| formula | symmetry | functional | volume [Å³/atom] |
|---|---|---|---|
| K2NaOBr | P4/mmm | GAM | 26.6 |